DFT results

Task: estimate the SevenNet-0 (machine-learned potential) result for Hf₂Zr₄CB₅ (space group P3m1).
Answer: elastic constant C44 130.2 GPa, Poisson's ratio (Hill average) 0.269, longitudinal speed of sound in a polycrystal 6.074 km/s, transverse speed of sound in a polycrystal 3.413 km/s and elastic Debye temperature 466.8 K

Task: estimate the PBEsol0 result for HgCd2S2Se (space group P3m1) (+4.5% shear strain between [0001] and [11-20]).
Answer: calculated smallest direct gap 1.503 eV